DFT results

crystal, symmetry, case, method, remark, maximum zone-center phonon frequency (no LO-TO splitting) [cm-1]
AlIn₃N₂As₂, R3m, -, PET-OMat-S (machine-learned potential), without LO-TO splitting, 506
SrMgZn2Ge2, P-3m1, -2.4% biaxial strain in the (0001) plane, r²SCAN, without LO-TO splitting, 254